Computed values

PW91 gives a neutral vacant arsenic site (site 2 of 5) in Ga3Al3As5Sb (P3m1, No. 156) (48-atom cell) (remark: doubtful: the moment doesn't fit the electron count, so bands are partly filled on this k-mesh) a net spin magnetic moment per cell of 0.538 μB and a largest on-site spin moment of 0.025 μB.

PBE gives a neutral N interstitial in BN (P-6m2) (48-atom cell) a net spin magnetic moment per cell of 1 μB and a largest on-site spin moment of 0.074 μB.

LDA predicts that a neutral vacant gallium site (next to 3 As and 1 P) in ordered Ga0.75Al0.25P0.75As0.25 (P3m1, No. 156) (32-atom cell) (remark: doubtful: the moment doesn't fit the electron count, so bands are partly filled on this k-mesh) has a net spin magnetic moment per cell of 1.107 μB and a largest on-site spin moment of 0.511 μB.

r2SCAN predicts that Hf substituting for Nb (site 2 of 2) in LaYNb2O8 (C2) (1 in 4) has a net spin magnetic moment per cell of 0.999 μB and a largest on-site spin moment of 0.199 μB.